DFT results

Sn3Hg2Pb3S8 in Cm, no. 8 by LDA => theoretical VBM–CBM gap 0.24 eV